Within DFT-PBEsol, Al₂GaO₆Sc (I-42m) is found to have a formation energy per atom of -2.6 eV/atom.
Bi₃Ca₂Mg₄Sb (Cm) was studied in DFT-PBEsol (remark: doubtful: it includes the strain energy of another functional's geometry), where its formation energy per atom equals -0.6 eV/atom.
Within DFT-PBEsol, P₄Sr₃ (Fdd2) is found to have a formation energy per atom of -1.0 eV/atom.
Al₂CdO₆Sn (P-3m1) was studied in PBE+D3(BJ), where its formation energy per atom equals -2.1 eV/atom.